First-principles data

KMnCl3 (P-1) by DFT-LDA -> computed widest band gap in the vicinity of the Fermi level 2.420 eV, computed HOMO-LUMO gap 2.420 eV
V2WSi2 (P4/mbm), (100) surface, 9.7 Å film by DFT-LDA -> work function φ 4.7 eV
HfPdSi (P-62m), (10-10) facet, slab thickness = 18.9 Å by r2SCAN meta-GGA -> D(E) averaged from about 0.2 eV below to about 0.2 eV above E_F 0.316 states/eV per atom
BeO (P63/m), neutral Be vacancy (V_{Be}), 36-atom supercell by revPBE0 -> computed widest band gap in the vicinity of the Fermi level 5.989 eV, computed HOMO-LUMO gap 0.000 eV, net μ_spin per cell 2 μ_B, largest single-site spin moment (m_max) 0.604 μ_B [experimental value: undoped BeO (P63mc): band gap = 10.6 eV]